Simulation summary

[RPBE//r2SCAN+rVV10] GaF3(01-12) plus one GaF3 unit, reaction Ga(NH3)* + 3 F* → GaF3(NH3)(g) at the added Ga atom (originally bonded to 6 F), 2.01 nm² surface cell (remark: not checked against measurements): desorption energy of the volatile etch product = 1.23 eV